First-principles data

| compound | symmetry | system | method | theoretical bandgap [eV] |
|---|---|---|---|---|
| monoclinic intermetallic Cu2InGa4 | #12 | -1.5% biaxial strain in the (100) plane | SOGGA | 0.0 |